{"compound": "Co₂NiIr₂Al₅", "space_group": "Cm, monoclinic", "method": "HSE06", "calculated bandgap [eV]": 0.00}
{"compound": "Sn₂MnTe₄", "space_group": "C2/m, monoclinic", "method": "HSE06", "calculated bandgap [eV]": 0.00}
{"compound": "CaS₂O₆", "space_group": "R3, rhombohedral", "system": "two-dimensional crystal, N = 2 layers", "method": "r2SCAN+D3(BJ)", "calculated bandgap [eV]": 6.36}
{"compound": "WMo₂Al₈", "space_group": "C2/m, monoclinic", "method": "PBEsol+DMFT", "calculated bandgap [eV]": 0.00}
{"compound": "Ta₄W₃", "space_group": "Cm, monoclinic", "system": "(010) surface, thickness t = 6.4 Å", "method": "HSE06", "calculated bandgap [eV]": 0.00}
{"compound": "Ta₂Ru", "space_group": "P4/mmm, tetragonal", "method": "HSE06", "calculated bandgap [eV]": 0.00}
{"compound": "actinium oxychloride", "space_group": "P4/nmm, tetragonal", "method": "HSE06", "calculated bandgap [eV]": 5.81}
{"compound": "Ta₃Mo₁₃", "space_group": "Pm3̄m, cubic", "method": "HSE06", "calculated bandgap [eV]": 0.00}